Computed values

CCSD(T)//ωB97X-D3(BJ) predicts that gaseous InCl2(OH2) (name: aquadichloroindium) (remark: not checked against measurements) has a vertical ionization potential of 8.60 eV, an AIE of 7.24 eV, a vertical EA of 2.32 eV, an adiabatic electron affinity (EA_a) of 3.22 eV and a VDE (anion) of 4.07 eV. r2SCAN-D4//ωB97X-D3(BJ) gives gaseous CFCl2 (name: dichlorofluoromethyl radical) (remark: not checked against measurements) a vertical ionization potential of 9.19 eV, a vertical EA of 0.43 eV and a VDE (anion) of 3.11 eV. PBE0-D3(BJ)//ωB97X-D3(BJ) gives gaseous InHMe (name: hydrido(methyl)indium) (remark: not checked against measurements) a vertical ionization potential of 7.19 eV, an AIE of 6.23 eV, a vertical EA of 0.76 eV, an adiabatic electron affinity (EA_a) of 1.20 eV and a VDE (anion) of 1.46 eV. PBE0-D3(BJ)//ωB97X-D3(BJ) gives gaseous Ru(allyl)I (name: (allyl)iodoruthenium) (remark: not checked against measurements) a vertical ionization potential of 7.87 eV and an adiabatic electron affinity (EA_a) of 1.80 eV. PBE0-D3(BJ)//ωB97X-D3(BJ) predicts that gaseous CuCl(C2H4) (name: chloro(ethylene)copper) (remark: not checked against measurements) has a vertical ionization potential of 9.40 eV, a vertical EA of 0.18 eV, an adiabatic electron affinity (EA_a) of 0.57 eV and a VDE (anion) of 1.37 eV. PBE0-D3(BJ)//ωB97X-D3(BJ) gives gaseous InEt2Cl (name: chlorodiethylindium) (remark: not checked against measurements) a vertical ionization potential of 8.84 eV, an AIE of 8.14 eV, an adiabatic electron affinity (EA_a) of 0.85 eV and a VDE (anion) of 1.72 eV. B2GP-PLYP-D3(BJ)//ωB97X-D3(BJ) predicts that gaseous SbCl2 (name: antimony dichloride) (remark: not checked against measurements) has a vertical ionization potential of 8.34 eV, an AIE of 8.28 eV and a vertical EA of 1.58 eV. ωB97M-V//ωB97X-D3(BJ) gives gaseous RhCp(CO)(NCMe) (name: (acetonitrile)(carbonyl)(cyclopentadienyl)rhodium) (remark: not checked against measurements) a vertical ionization potential of 6.27 eV, an AIE of 6.00 eV, an adiabatic EA with rearrangement of the anion of 0.54 eV and a vertical detachment energy of the rearranged negative ion of 2.03 eV. B2GP-PLYP-D3(BJ)//ωB97X-D3(BJ) gives gaseous Fe(dmbd)(CO)2 (name: dicarbonyl(2,3-dimethylbutadiene)iron) (remark: not checked against measurements; a ground state's spin is unsure; spin-contaminated) a vertical ionization potential of 7.50 eV, an AIE of 6.11 eV, a vertical EA of 0.80 eV and an adiabatic electron affinity (EA_a) of 1.96 eV. B2GP-PLYP-D3(BJ)//ωB97X-D3(BJ) gives gaseous As(CF3)2 (name: bis(trifluoromethyl)arsenic) (remark: not checked against measurements) a vertical ionization potential of 10.23 eV, an IP_ad (cation rearranges during geometry optimization) of 8.95 eV, a vertical EA of 2.32 eV, an adiabatic electron affinity (EA_a) of 2.55 eV and a VDE (anion) of 2.75 eV. PBE0-D3(BJ)//ωB97X-D3(BJ) predicts that gaseous V(NMe2) (name: (dimethylamido)vanadium) (remark: not checked against measurements) has a vertical ionization potential of 6.29 eV, an AIE of 6.18 eV, a vertical EA of 0.39 eV, an adiabatic electron affinity (EA_a) of 0.44 eV and a VDE (anion) of 0.46 eV. PBE0-D3(BJ)//ωB97X-D3(BJ) predicts that gaseous ZrMeF3 (name: trifluoro(methyl)zirconium) (remark: not checked against measurements) has a vertical ionization potential of 10.64 eV, an AIE of 9.67 eV, an adiabatic electron affinity (EA_a) of 0.34 eV and a VDE (anion) of 1.43 eV. r2SCAN-D4//ωB97X-D3(BJ) gives gaseous C3F6 (name: hexafluoropropene) (remark: this method's mean absolute error is over its lab check's limit) a vertical ionization potential of 10.62 eV and an adiabatic electron affinity (EA_a) of 0.42 eV. r2SCAN-D4//ωB97X-D3(BJ) predicts that gaseous BFCl (name: chlorofluoroboron) (remark: not checked against measurements) has a vertical ionization potential of 9.62 eV, a vertical EA of 0.49 eV, an adiabatic electron affinity (EA_a) of 1.11 eV and a VDE (anion) of 2.03 eV. CCSD(T)//ωB97X-D3(BJ) predicts that gaseous Ta(O)H (name: hydridooxotantalum) (remark: not checked against measurements; a ground state's spin is unsure) has a vertical ionization potential of 7.70 eV and an AIE of 7.64 eV. B2GP-PLYP-D3(BJ)//ωB97X-D3(BJ) gives gaseous CpH (name: cyclopentadiene) a vertical ionization potential of 8.57 eV and an AIE of 8.35 eV. B2GP-PLYP-D3(BJ)//ωB97X-D3(BJ) gives gaseous SnH2Br2 (name: dibromodihydridotin) (remark: not checked against measurements) a vertical ionization potential of 10.49 eV, an AIE of 9.90 eV, a vertical EA of 0.08 eV, an adiabatic electron affinity (EA_a) of 1.53 eV and a VDE (anion) of 2.99 eV. PBE0-D3(BJ)//ωB97X-D3(BJ) gives gaseous AsHPh (name: hydrido(phenyl)arsenic) (remark: not checked against measurements) a vertical ionization potential of 7.68 eV, an AIE of 7.61 eV, a vertical EA of 1.32 eV, an adiabatic electron affinity (EA_a) of 1.38 eV and a VDE (anion) of 1.37 eV. B2GP-PLYP-D3(BJ)//ωB97X-D3(BJ) gives gaseous Ru(C2H4)(CO)2 (name: dicarbonyl(ethylene)ruthenium) (remark: not checked against measurements) a vertical ionization potential of 8.53 eV, an AIE of 7.54 eV, an adiabatic electron affinity (EA_a) of 1.51 eV and a VDE (anion) of 3.04 eV. r2SCAN-D4//ωB97X-D3(BJ) predicts that gaseous WF3(OH) (name: trifluoro(hydroxo)tungsten) (remark: not checked against measurements) has a vertical ionization potential of 8.78 eV, an AIE of 8.01 eV, a vertical EA of 0.71 eV, an adiabatic electron affinity (EA_a) of 1.38 eV and a VDE (anion) of 1.79 eV. CCSD(T)//ωB97X-D3(BJ) predicts that gaseous Y(NH2)3 (name: triamidoyttrium) (remark: not checked against measurements) has a vertical ionization potential of 8.75 eV, an AIE of 8.16 eV, an adiabatic electron affinity (EA_a) of 0.32 eV and a VDE (anion) of 0.58 eV. ωB97M-V//ωB97X-D3(BJ) gives gaseous RuCl(OH) (name: chloro(hydroxo)ruthenium) (remark: not checked against measurements) a vertical ionization potential of 9.91 eV, an AIE of 9.18 eV, a vertical EA of 1.98 eV, an adiabatic electron affinity (EA_a) of 2.11 eV and a VDE (anion) of 2.20 eV. r2SCAN-D4//ωB97X-D3(BJ) gives gaseous SnF4(NCMe) (name: (acetonitrile)tetrafluorotin) (remark: not checked against measurements) a vertical ionization potential of 12.03 eV, an IP_ad (cation rearranges during geometry optimization) of 10.63 eV, a vertical EA of 0.43 eV, an adiabatic EA (anion relaxes to weakly associated fragments) of 2.32 eV and an E(neutral) − E(anion) at the optimised anion geometry (weakly bound fragments) of 4.49 eV. CCSD(T)//ωB97X-D3(BJ) gives gaseous AsOCl (name: chlorooxoarsenic) (remark: not checked against measurements) a vertical ionization potential of 11.06 eV, an AIE of 10.86 eV, a vertical EA of 1.32 eV, an adiabatic electron affinity (EA_a) of 1.65 eV and a VDE (anion) of 1.82 eV.